## Al–Si co-doped polar o-phase Hf0.5Zr0.5O2 (Pca2_1) with Al on 12.5% and Si on 6.25% of cation sites, compensated by vacancies on 3.12% of O sites, fully relaxed Hf13Zr13Al4Si2O62 supercell, one special quasi-random structure
LDA results
remark: not checked against measurements; the polar phase is strongly distorted
unit-cell parameter a: 5.153 Å
unit-cell parameter b: 4.935 Å
c lattice parameter: 4.972 Å

## low-density a-InGaZnO4 model with ρ = 5.53 g·cm⁻³, O atom (bonded to 3 In and 1 Zn; 3.86 Å from the defect) at interstitial H (charge -1; as a hydroxyl; nearest metals In at 2.6 Å, Ga at 2.6 Å, Ga at 3.1 Å, In at 3.3 Å and Ga at 3.4 Å)
HSE06 on r2SCAN geometries results
remark: such values missed their lab check; a learned potential made the glass; metals trap two of the electrons, and in HSE06 such forms are almost never as stable as charge +1
C_Q(¹⁷O): 3.85 MHz

## the reaction MoOI* → MoI* + O* on Mo(110)
r2SCAN+rVV10//rev-vdW-DF2 results
remark: this method puts whole depositions too far uphill
ΔE_rxn (species adsorbed separately): -0.08 eV

## otherwise hydrogen-covered silicon (110) face, band of the bend of SiH bonded to three Si (6 modes per cell) at the reacting site after the step SiHCl3(g) → SiHCl2* + Cl* (at two bonded surface atoms (bare Si and bare Si)), cell area 1.3 nm²
rev-vdW-DF2 results
remark: not checked against measurements; the product may have lower forms
out-of-plane IR intensity per cell: 2.8 km/mol

## baddeleyite-type hafnium oxide, complex of F at an interstitial site and H at an interstitial site, spin state with total moment 1 μB for defect charge +1 and 0 μB for defect charge 0
HSE06 results
remark: from an extrapolated curve; such barriers missed their lab check, and real ones can be far lower
Marcus-theory energy barrier to electron capture, initial charge +1: 1.71 eV

## the reaction CH2C(CH)O* + O* → CHC(CH)O* + OH* on Ru(10-15)
harmonic transition-state theory on rev-vdW-DF2 results
remark: this method missed its lab check on barriers
base-10 logarithm of the per-site forward rate constant in s⁻¹ at 200 °C and unit coverages: -3.4
base-10 logarithm of the per-site forward rate constant in s⁻¹ at 300 °C and unit coverages: -0.5
base-10 logarithm of the per-site forward rate constant in s⁻¹ at 400 °C and unit coverages: 1.6
log10 of the backward rate constant in site⁻¹ s⁻¹ at 300 °C and unit coverages: 3.3

## rutile-structured TiO2 with Ti-site co-substitution of 1 Al and 1 Ta per 8-f.u. supercell, +2% biaxially strained (110) film, most favorable arrangement found, P1 structure, a ≤ b in the ideal rutile setting
PBEsol on r2SCAN+rVV10 geometries results
remark: not checked against measurements; for one orientation of the dopants
a-axis Born effective charge averaged over the Ti atoms: 5.84 e
mean Born charge of titanium in the b direction: 5.83 e
Born effective charge along c averaged over all Ti ions: 6.86 e
a-axis Born effective charge averaged over the Al atoms: 3.61 e
mean Born charge of aluminum in the b direction: 3.58 e
Born effective charge along c averaged over all Al ions: 4.24 e

## gas-phase bond cleavage in WF3(NH2)⁻ yielding WF2(NH2) + F⁻
ωB97M-V//ωB97X-D3(BJ) results
remark: not checked against measurements; a ground state's spin is unsure
ΔE of dissociation at 0 K: 3.29 eV

## unsupported (112) nanosheet comprising 8 cationic layers of t-Hf0.5Zr0.5O2 (P42/nmc), indices defined for lattice constants 3.6, 3.6, 5.2 Å, hafnium and zirconium occupying alternate planes, double-sided adsorption with 5 H2O per side in a 37 Å² cell
LDA on r2SCAN+rVV10 geometries results
remark: not checked against measurements
energy of the uncleaved crystal above the bulk monoclinic phase (space group P21/c): 84.7 meV per cation

## clean W(110) surface, reaction Ru(EtCp)2 → C14H17Ru* + H* (by C-H scission; Ru(EtCp)2 = bis(ethylcyclopentadienyl)ruthenium) at a full inhibitor layer of butylphosphonic acid (bound by BuPO3H2 → PC4H10O3* + ½ H2; 5.4 per nm²), 1.48 nm² supercell
r2SCAN+rVV10 results
remark: not checked against measurements; a structure isn't fully relaxed; from a constrained structure, not a true saddle; the inhibitors move aside, over an unknown barrier
transition-state energy relative to the separated reactants: 5.59 eV
activation barrier from the adsorbed state: 6.18 eV
ΔETS, inhibited minus uninhibited surface, each at its best site: 9.61 eV

## silicon nitride (space group P63/m), beta-Si3N4 lattice, stretched by the same strain along two orthogonal axes in (11-20), thickness free to change
r2SCAN results
remark: past the peak, where the crystal may have given way; past the first instability in r2SCAN
interatomic distance of the most elongated Si-N neighbor pair at 21% applied biaxial strain: 2.082 Å

## gaseous YBr3, name: yttrium tribromide
r2SCAN-D4//ωB97X-D3(BJ) results
remark: not checked against measurements
vertical ionisation energy (VIE): 9.91 eV
ionization energy (adiabatic): 9.66 eV
electron affinity at the fixed neutral geometry: 1.62 eV
adiabatic electron affinity EA_ad: 1.73 eV
vertical electron detachment energy of the anion: 1.83 eV